* trigonal TaVC (#156): PBEsol DOS near EF (about ±0.2 eV) 0.397 states/eV per atom, average vF 2.570 10⁵ m/s, polycrystalline shear modulus in the Voigt-Reuss-Hill approximation 126.6 GPa, aggregate Young's modulus Y (VRH) 324.6 GPa, elastic stiffness c11 469.8 GPa, elastic stiffness c12 148.4 GPa
* D019 Ti3In (P63/mmc), (0001) surface, 4.7 Å film: PBEsol DOS near EF (about ±0.2 eV) 2.174 states/eV per atom
* cubic MoAl12 (#204), (0 0 1) face, film thickness 11.4 Å: LDA DOS near EF (about ±0.2 eV) 0.446 states/eV per atom
* Pt2Mo-type VNi2 (Immm): revPBE DOS near EF (about ±0.2 eV) 0.849 states/eV per atom, average vF 3.503 10⁵ m/s